DFT results

formula & symmetry & case & theory & remark & result \\
\hline
Ga₂Ir₂Gd & I4/mmm, #139 & - & PBEsol+SOC & - & electronic DOS in a window of about ±0.2 eV centered on the Fermi energy 0.562 states/eV per atom; largest on-site spin moment 6.762 μB; maximum absolute site-resolved orbital moment m_orb 0.040 μB \\
AlTi & P4/mmm, #123 & at the lattice parameters of MnAl & HSEsol & - & electronic DOS in a window of about ±0.2 eV centered on the Fermi energy 0.536 states/eV per atom; mean carrier speed at the Fermi energy 5.261 10⁵ m/s \\
SnFeMnV & F4̄3m, #216 & - & r2SCAN & doubtful: a missing or small moment may come from starting with too little spin, or none & electronic DOS in a window of about ±0.2 eV centered on the Fermi energy 0.087 states/eV per atom \\
TiV2RuN4 & P-3m1 & - & LDA & - & electronic DOS in a window of about ±0.2 eV centered on the Fermi energy 0.470 states/eV per atom \\
Ni₂Zn₃Y & Cmmm, #65 & - & r2SCAN & - & electronic DOS in a window of about ±0.2 eV centered on the Fermi energy 0.548 states/eV per atom \\
TaB₃ & C2/m, #12 & - & PBEsol & - & electronic DOS in a window of about ±0.2 eV centered on the Fermi energy 0.171 states/eV per atom; Hill shear modulus 195.2 GPa; Young's modulus (Voigt–Reuss–Hill average) 465.2 GPa; νH 0.192; polycrystalline P-wave velocity 7.496 km s⁻¹; shear sound speed (polycrystalline) 4.629 km s⁻¹ \\
Ag₂Zn₂Ca & I4/mmm, #139 & - & MS-B86bl & - & electronic DOS in a window of about ±0.2 eV centered on the Fermi energy 0.402 states/eV per atom \\
CdScLaZn & F4̄3m, #216 & - & r2SCAN & - & electronic DOS in a window of about ±0.2 eV centered on the Fermi energy 1.131 states/eV per atom; mean carrier speed at the Fermi energy 2.790 10⁵ m/s \\